Computed values

Rb2Li2CeO4 (space group C2/m); r2SCAN meta-GGA; bandgap pressure coefficient αP 23.9 meV/GPa; calculated band gap volume deformation potential -1.39 eV; calculated slope of the minimum direct gap vs. ln(V/V0) -1.47 eV; B 58.4 GPa
laurionite-type Ba(OH)I; r2SCAN+rVV10; me* 0.60 m_e
Pd4Au3Zn (space group I4/mmm); r2SCAN meta-GGA; average volume per atom 15.7 Å³ per atom
KBaMoF₆ (space group P3̄1c); r2SCAN+U; average volume per atom 17.3 Å³ per atom
Ca₃Rh₄In₄ (space group I4̄3m); r2SCAN meta-GGA; reflectance at 450 nm 46 %; reflectance at 550 nm 45 %; reflectance at 633 nm 57 %; reflectance at 650 nm 59 %
Y₄RuZn₃ (space group Pmmm); r2SCAN meta-GGA; Y–Ru nearest-neighbor distance 2.92 Å; Y–Zn nearest-neighbor distance 3.03 Å
YMg₄Zn₂ (space group Cmmm); r2SCAN meta-GGA; average volume per atom 21.2 Å³ per atom
HoCuS2 (space group Pnma); r2SCAN meta-GGA; main component Vzz of the EFG tensor at Cu -3.03 ×10²¹ V/m²; asymmetry parameter of the electric field gradient at Cu 0.05; absolute value of eQV_zz/h at the copper nucleus 16.1 MHz; highest nuclear quadrupole resonance frequency of copper 8.06 MHz
RuRhZnSb (space group F4̄3m); r2SCAN meta-GGA; E_f -0.26 eV atom⁻¹
Bi₄MnSe₇ (space group C2/m); r2SCAN+rVV10; bulk modulus B 40 GPa
Sr₃La₂UN₆ (space group C2/m); r2SCAN meta-GGA; electron effective mass at 13° from [101] 1.9 m_e; electron effective mass along b 2.3 m_e; electron effective mass at 13° from [101̄] 2.7 m_e
Cs₂VBr₂Cl₄ (space group I4/mmm); r2SCAN+U+rVV10; me* (DOS) 1.9 m_e; Nc at 300 K 6.8e+19 cm^-3; energy difference from the first conduction band to the next with the same spin 0.14 eV; separation between the spin-up and spin-down conduction band minima 0.84 eV; hole effective mass mp* 3.5 m_e; hole density-of-states effective mass 2.4 m_e
K₃Sc₃US₈ (space group R3̄m); r2SCAN+rVV10; average Bader charge of K 0.81 e; average Bader charge of Sc 1.89 e; average Bader charge of U 2.10 e; average Bader charge of S -1.27 e
ScMnCu₄Zn₂ (space group P4/mmm); r2SCAN meta-GGA; average Bader charge of Sc 1.54 e; average Bader charge of Mn 0.68 e; average Bader charge of Cu -0.52 e; average Bader charge of Zn -0.07 e
Ni5SnS (space group P4/mmm); r2SCAN meta-GGA; S local moment 0.03 μB
Ba₄GeBr₄ (space group C2/m); r2SCAN meta-GGA; r²SCAN bandgap excluding SOC 0.72 eV
LiInPaCl₆ (space group P3̄1c); HSE06 hybrid DFT; calculated band gap Eg 3.35 eV
Ti₃TaMn₄ (space group Pmmm); r2SCAN meta-GGA; bulk modulus B 137 GPa
Ca₂AgGeSi₂ (space group Fmmm); r2SCAN meta-GGA; average volume per atom 21.9 Å³ per atom
Rb₂MgGeBr₆ (space group Fm3̄m); HSE06 hybrid DFT; calculated band gap Eg 3.12 eV
C₉H₁₅NO (space group P2₁); r2SCAN+rVV10; absolute value of eQV_zz/h at the nitrogen nucleus 3.38 MHz; highest nuclear quadrupole resonance frequency of nitrogen 2.77 MHz
ordered Y₃SbTe₁.₅Se₀.₅ (space group C2/m); r2SCAN+rVV10; rigidity modulus 38.0 GPa; Young's modulus 96.0 GPa; Poisson ratio 0.26; mass per unit volume 6.05 g cm⁻³; B 68.0 GPa; elastic anisotropy index Aᵁ 1.8
Cs₂TiSe₄ (space group C2/m); r2SCAN+rVV10; E(VB) − E(VB−1) 0.07 eV
Sc₅In₂Sb (space group I4/mcm); r2SCAN meta-GGA; number of electrons in occupied 5s states per Sb atom 1.6; band center ε_5s − EF of occupied Sb states -10.06 eV; number of electrons in occupied 5p states per Sb atom 4.0; band center ε_5p − EF of occupied Sb states -3.30 eV